When NiCr2S4 (C2/m) is calculated with r²SCAN+rVV10, the electron effective mass is 1.57 mₑ.

When ScIn2GaCl6 (Fm-3m) is calculated with r²SCAN+rVV10, the electron effective mass is 0.69 mₑ.

When SrP (P-62m) is calculated with DFT (r2SCAN), the electron effective mass is 0.34 mₑ.

We ran DFT (r2SCAN) on Sr3SnSeS3 (Cm) and found that its electron effective mass is 0.23 mₑ.

We ran r²SCAN+rVV10 on Ba2PCl (R-3m) and found that its electron effective mass is 0.48 mₑ.

When cubic barium stannate is calculated with DFT (r2SCAN), the electron effective mass is 0.20 mₑ. As measured, BaSnO3 (Pm-3m) has an electron mass of 0.4 m_e (film, 298 K, from thermopower versus carrier density, La-doped, thermopower modulation).

When double perovskite Ca2ZnWO6 is calculated with DFT (r2SCAN), the electron effective mass is 2.81 mₑ.

When perovskite barium zirconium sulfide (Pnma) is calculated with r²SCAN+rVV10, the electron effective mass is 0.40 mₑ.

When Li2SnGeS4 (I-42m) is calculated with DFT (r2SCAN), the electron effective mass is 0.39 mₑ.

We ran r²SCAN+D4 on BiRhS (P2_13) and found that its electron effective mass is 0.94 mₑ.

We ran r²SCAN+rVV10 on silver aluminum sulfide (AgAlS2) (P3m1) and found that its electron effective mass is 0.35 mₑ.

We ran DFT (r2SCAN) on BeSiN2 (P-4m2) and found that its electron effective mass is 0.37 mₑ.